Calculated properties

compound & symmetry & case & functional & remark & result \\
\hline
bixbyite In2O3 & Ia-3 & C on O's site next to Ti on In's site, charge +2, spin 1/2, on the In site with 6 O at a mean 2.19 Å, about C1 symmetry, nucleus: In with 5 O at 2.09 to 2.18 Å, 3.5 Å from the atom with the most spin & DD-PBE0 on HSE06 geometries & the isotropic part lacks core polarization & A$_{iso}$(¹¹⁵In) 15.6 MHz; b(¹¹⁵In) (A∥ = a + 2b) 2.86 MHz \\
amorphous In-Ga-Zn-O (In:Ga:Zn = 2:2:1) & - & O atom (neighbours Ga at 1.91 Å (which has 4 O), Zn at 2.02 Å (4 O), Zn at 2.05 Å (4 O), In at 2.15 Å (5 O)), quenched structure 8, no defects, broadening of 1 eV, energy axis shifted so the ZnO peak matches experiment & r²SCAN with half a core hole & such values missed their lab check; a learned potential made the glass & leading-edge position of the O K-edge XAS at σ$_{abs}$ = 0.25 Mb 532.20 eV; O K-edge XAS centroid (528–548 eV) 538.86 eV; O K-edge XAS peak position (1st of 4 peaks) 534.4 eV; photon energy of O K-edge absorption peak 2 of 4 538.8 eV; hν at O K-edge XAS peak 3 of 4 540.8 eV; O K-edge XANES peak energy (peak 4 of 4) 545.4 eV \\
monoclinic ZrO$_2$ & No. 14 & Sc–Ta defect pair ($\mathrm{Sc_{Zr}}$–$\mathrm{Ta_{Zr}}$), charge +1, spin 1/2, about C1 symmetry, nucleus: O with 3 Zr at 2.06 to 2.16 Å, 2.75 Å from the atom with the most spin & r²SCAN on HSE06 geometries & - & electric quadrupole interaction constant eQV_zz/h of O-17 0.81 MHz; atomic spin population (Voronoi partitioning) 0.050 electrons \\
Hf1 O4 Zr1 & No. 7 & substitutional Co on the Hf site ($\mathrm{Co_{Hf}}$), polar orthorhombic, Hf–Zr ordered on alternate (001) planes, defect charge -1, spin 2, roughly C1-symmetric & PBEsol on HSE06 geometries & - & sum of Co atomic spin populations 2.92 electrons; sum of Hf atomic spin populations 0.02 electrons; sum of O atomic spin populations 1.02 electrons; sum of Zr atomic spin populations 0.03 electrons \\
amorphous In-Ga-Zn-O (In:Ga:Zn = 1:2:1) & - & O atom (neighbours Ga at 1.78 Å (which has 4 O), Ga at 1.80 Å (4 O); 3.77 Å from the defect) at an O vacancy (charge 0; the missing O was bonded to 1 In and 2 Ga; nearest metals Ga at 1.4 Å, Ga at 1.5 Å, In at 3.3 Å, In at 3.4 Å and Ga at 3.5 Å), 1 eV smearing, energy calibration from the experimental ZnO peak position & r²SCAN with half a core hole & not checked against measurements; a learned potential made the glass; includes a lasting rearrangement of the glass & oxygen K-edge photoabsorption cross section at peak 1 of 4 1.02 Mb; X-ray absorption cross-section σ at the 2nd of 4 O K-edge peaks 1.10 Mb; σ$_{peak}$ (O K-edge XAS, peak 3 of 4) 0.51 Mb; O K-edge absorption cross section at the 4th of 4 peaks 0.51 Mb \\
surface reaction CH$_3$OH* → CH$_3$O* + H* over Mo(110) in the presence of 2.3 adsorbed acac groups per nm² & - & 1.75 nm² cell, acac: acetylacetonate & r²SCAN+rVV10//rev-vdW-DF2 & the same calculation in rev-vdW-DF2 missed its lab check on clean surfaces' barriers; the layer has a lower arrangement that the search missed; the barrier may be too high, as the path starts above the reactants' lowest state; the clean surface's cell may differ in width & transition-state energy relative to that on the clean surface, both referenced to the gas phase 0.21 eV \\
O1 Zn1 & - & Na–vacancy defect pair ($\mathrm{Na_{Zn}}$–$\mathrm{V_{O}}$), charge 0, spin 1/2, about Cs symmetry, nucleus: Zn with 3 O at 1.93 to 1.94 Å, with the most spin, mean of 2 alike & PBEsol on HSE06 geometries & this charge is never the stable one; the isotropic part lacks core polarization & isotropic hyperfine coupling constant of ⁶⁷Zn 97.9 MHz; ⁶⁷Zn anisotropic hyperfine constant b (A∥ = a + 2b) 5.76 MHz \\
zircon (ZrSiO$_4$) & - & substitutional W on the Si site ($\mathrm{W_{Si}}$), Δμ$_i$ = 0 for all elements, relative to the elemental phases & DFT-HSE06 & a hybrid suits this metal reservoir poorly; not checked against measurements & formation energy with the Fermi level at midgap 4.88 eV; most stable charge state with the Fermi level at midgap 2 e; formation energy at the VBM for charge state +2 -1.57 eV; formation energy at the VBM for charge state +1 1.89 eV; formation energy at the VBM for charge state 0 6.25 eV; formation energy at the VBM for charge state -1 11.69 eV \\
InN (P63mc) with Si on 2.78% of the In sites (8.9×10²⁰ cm⁻³) & - & periodic array of neutral dopants, at the undoped r2SCAN lattice, no spin-orbit coupling & TASK on r²SCAN geometries & the same calculation in HSE06 missed its lab check & Fermi level position above the VBM 2.058 eV; upward shift of the absorption onset energy 1.636 eV; m*$_e$,opt 0.396 mₑ; ħω_p 1.76 eV \\
isolated Ag adatom on Ti(0001) under 3% biaxial tensile strain & - & - & DFT-PBEsol & - & distance to the closest Ti atom at the energetically most favorable site 2.70 Å; height above the topmost atom of the clean surface at the most stable adsorption site 1.99 Å; absolute Hirshfeld spin moment of the adatom at its most stable site 0.02 μB \\
H-covered Ru(0001) (θ = 1 ML, fcc sites) & - & C atom (bonded to 3 H and N; one of 8 alike) of intact adsorbed Hf(NMe2)4, θ = 0.99 nm⁻² & RPBE ΔSCF on r²SCAN+rVV10 geometries & not checked against measurements; partly dissociated, with a bond stretched by over 18%; a bond of the surface opens & core-level C 1s binding-energy shift (relative to C bonded to 3 H and N in gaseous Hf(NMe2)4, a mean over 8 such atoms, after adding the adsorbate-free surface's work function) -0.70 eV \\
gas-phase proton-transfer reaction SiCl$_3$F + HF → SiCl$_2$F$_2$ + HCl & - & - & ωB97X-D3(BJ) & - & Si–Cl bond distance (reacting bond, first reactant) 2.01 Å; Mayer bond index for the Si-Cl bond that reacts in the first reactant 1.26; atomic charge of Si in the first reactant from Hirshfeld population analysis 0.42 e; length of the hydrogen–fluorine bond that reacts in the second reactant 0.93 Å; Mayer bond order (MBO) of the reactive H–F bond in the second reactant 0.97 \\
amorphous In-Ga-Zn-O (In:Ga:Zn = 1:1:4) & - & O atom (bonded to 2 In and 2 Zn; 2.75 Å from the defect) at an O vacancy holding one H (charge -1; as H on metal; the missing O was bonded to 1 Ga and 2 Zn; nearest metals Zn at 1.4 Å, Ga at 1.8 Å, Zn at 2.0 Å, Zn at 3.4 Å and In at 3.6 Å) & HSE06 on r²SCAN geometries & such values missed their lab check; a learned potential made the glass; it may ionize in a larger cell; metals trap two of the electrons, and in HSE06 such forms are almost never as stable as charge +1 & oxygen-17 quadrupolar coupling C_Q 1.22 MHz \\
gaseous MoO2(NMe2) & - & name: (dimethylamido)dioxomolybdenum & G0W0@ωB97X-D3(BJ)//ωB97X-D3(BJ) & not checked against measurements & electron binding energy of occupied level 19, numbered downward from the highest with degenerate levels taken together 28.5 eV \\
clean GaN(10-10) surface & - & N atom (in C2H6N; bonded to 2 C, and to Ga of the surface) of reacted SiH(NMe2)3 (split into C4H13N2Si (on Ga and N) and C2H6N (on Ga)), θ = 1.01 nm⁻² & r²SCAN ΔSCF on r²SCAN+rVV10 geometries & its lab check passed, but had no case like this; other products may be lower & N 1s BE (vs. E$_{vac}$ of the adsorbate-free surface, one-point calibration to experiment) 402.60 eV; N 1s core-level shift with respect to the substrate line 0.81 eV; N 1s initial-state shift vs. the substrate line -0.25 eV; final-state contribution to the N 1s core-level shift relative to the substrate peak 1.06 eV \\
H–Ge(100)(2×1) with one Ge–H bond per dimer atom & - & F atom (bonded to Ge of the surface; 0.7 Å above the adsorbate-free surface's top heavy atom) of reacted ClF3 (split into ClF (on H) and 2 × F (on Ge)), θ = 0.78 nm⁻² & r²SCAN+rVV10 & other products may be lower & F–Ge bond length to the surface 1.79 Å \\